First-principles data

r²SCAN+D3(BJ) gives a neutral Hg-on-Cd antisite in CdHgTe2 [P21/c] (32-atom cell, from the pure elements) a formation energy of 0.67 eV.
r2SCAN predicts that a Va_Sn× center (6-fold site) in Sn₂Ru₃S₂ [R3̄m, #166] (28-site supercell, all Δμ = 0 relative to the elemental phases) has a formation energy of 3.02 eV.
HSE06 gives a Heᵢ× center in TiMg₂SiN₄ [Pmn2₁, #31] (32-site supercell, all Δμ = 0 relative to the elemental phases) (remark: doubtful: it includes the strain energy of another functional's geometry) a formation energy of 1.40 eV.
SOGGA predicts that a Liᵢ× center in Ga₂HgS₂Se₂ [C2, #5] (35-site supercell, all Δμ = 0 relative to the elemental phases) (remark: doubtful: it includes the strain energy of another functional's geometry) has a formation energy of -1.03 eV.
MACE-MPA-0 (machine-learned potential) gives a neutral O vacancy (site 3 of 8) in BaSr3Zr4O12 [Pm] (40-atom cell, from the pure elements) a formation energy of 5.91 eV.
r2SCAN gives a neutral Sb-on-Ga antisite (site 6 of 7) in Ga7As2Sb5 [Cm] (42-atom cell, from the pure elements) a formation energy of 1.64 eV.
PBEsol predicts that a Va_Sb× center (site 2 of 4) in GaIn₅As₂Sb₄ [P1, #1] (36-site supercell, all Δμ = 0 relative to the elemental phases) (remark: doubtful) has a formation energy of 1.96 eV.
MACE-MPA-0 (machine-learned potential) gives a Va_Ti× center (site 4 of 5) in Al₁₁Ti₅ [P4mm, #99] (titanium-rich, 32 atoms/cell) a formation energy of 1.97 eV.
LDA gives an As_Al× center (site 3 of 5) in Al₇InAs₈ [Pmm2, #25] (32-site supercell, all Δμ = 0 relative to the elemental phases) (remark: doubtful: it includes the strain energy of another functional's geometry) a formation energy of 2.24 eV.
rVV10 gives a Hᵢ× center in VMoTa₂S₈ [Pmm2, #25] (24-site supercell, all Δμ = 0 relative to the elemental phases) a formation energy of -0.09 eV.
PBEsol gives a neutral Al-on-Ti antisite in TiMo5Al2 [P-4m2] (32-atom cell, from the pure elements) a formation energy of 1.05 eV.
PBEsol predicts that an Alᵢ× center in AlGa₄Y [Pmma, #51] (48-site supercell, all Δμ = 0 relative to the elemental phases) (remark: doubtful) has a formation energy of 0.02 eV.
PBEsol predicts that a neutral Ru vacancy (next to 6 Al and 2 Ga) in Ru3GaAl2 [Cmmm] (24-atom cell, from the pure elements) has a formation energy of 1.49 eV.
PBEsol predicts that a neutral Ni vacancy in Sc4PdNi2Ag [R-3m] (32-atom cell, from the pure elements) has a formation energy of 1.40 eV.
PBEsol gives a neutral Ir vacancy in LaHf2Ir2 [I4/mmm] (25-atom cell, from the pure elements) a formation energy of 3.93 eV.
PBEsol gives a Va_In× center (next to 1 In and 3 Te) in a sheet of In₂TeSe (36-site supercell, all Δμ = 0 relative to the elemental phases) a formation energy of 1.99 eV.
LDA gives a neutral K vacancy in KBrF4 [I4/mcm] (24-atom cell, from the pure elements) (remark: doubtful: it includes the strain energy of another functional's geometry) a formation energy of 6.24 eV.
r²SCAN+SOC predicts that a Bᵢ× center in In₃Ca [P6₃/mmc, #194] (calcium-rich, 24 atoms/cell) (remark: doubtful: it includes the strain energy of another functional's geometry) has a formation energy of 1.91 eV.
r²SCAN+SOC predicts that a neutral Pt-on-Ge antisite (site 1 of 3) in Ca2Pt3AgGe4 [P-4m2] (30-atom cell, from the pure elements) has a formation energy of 0.51 eV.
HSE06 predicts that a neutral Rh-on-In antisite in Zr2Rh2In [P4/mbm] (30-atom cell, from the pure elements) (remark: doubtful: it includes the strain energy of another functional's geometry) has a formation energy of 0.24 eV.
HSE06 gives a Va_Se× center (site 2 of 2) in CrRbSe₂ [R3m, #160] (28-site supercell, all Δμ = 0 relative to the elemental phases) (remark: doubtful: it includes the strain energy of another functional's geometry) a formation energy of 2.77 eV.
OFR2 predicts that a neutral Ga vacancy in B2 RhGa [Pm-3m] (32-atom cell, Rh-rich) (remark: doubtful: it includes the strain energy of another functional's geometry) has a formation energy of -0.52 eV.
HSE06 predicts that a Va_Sb× center (next to 3 Ga and 1 In) in GaIn₂PSb₂ [P3m1, #156] (24-site supercell, all Δμ = 0 relative to the elemental phases) (remark: doubtful: it includes the strain energy of another functional's geometry) has a formation energy of 3.11 eV.
HSE06 gives a Va_As× center in Be₂SrPAs [I4mm, #107] (25-site supercell, all Δμ = 0 relative to the elemental phases) (remark: doubtful: it includes the strain energy of another functional's geometry) a formation energy of 3.40 eV.
SevenNet-l3i5 (machine-learned potential) gives a Cu_Sn× center in SnInCu [P4/nmm, #129] (24-site supercell, all Δμ = 0 relative to the elemental phases) a formation energy of 0.53 eV.
r²SCAN+SOC gives a Mg_La× center in Ni₂LaMgSi₂ [P3̄m1, #164] (24-site supercell, all Δμ = 0 relative to the elemental phases) (remark: doubtful: it includes the strain energy of another functional's geometry) a formation energy of 2.62 eV.
HSE06 gives a Va_Ba× center in Ga₅Ba₆O [R3̄c, #167] (24-site supercell, all Δμ = 0 relative to the elemental phases) (remark: doubtful: it includes the strain energy of another functional's geometry) a formation energy of 1.11 eV.
rev-vdW-DF2 predicts that a Hg_Cd× center (next to 2 S and 2 Te) in HgCdSTe [Pm, #6] (24-site supercell, all Δμ = 0 relative to the elemental phases) (remark: doubtful: it includes the strain energy of another functional's geometry) has a formation energy of 0.80 eV.
r²SCAN+D3(BJ)-ATM predicts that a Va_Pd× center in Pd₃PtSr₂ [R3̄m, #166] (24-site supercell, all Δμ = 0 relative to the elemental phases) has a formation energy of 1.85 eV.
PBEsol gives a neutral Ga vacancy in Ti3GaC [Cmmm] (30-atom cell, from the pure elements) a formation energy of 3.70 eV.
MACE-MPA-0 (machine-learned potential) predicts that a neutral N vacancy (3-fold site) in HPN2 [P212121] (32-atom cell, from the pure elements) has a formation energy of 2.66 eV.
mBEEF gives a neutral Zr vacancy in ZrVRh6 [P4/mmm] (32-atom cell, from the pure elements) (remark: doubtful: it includes the strain energy of another functional's geometry) a formation energy of 5.74 eV.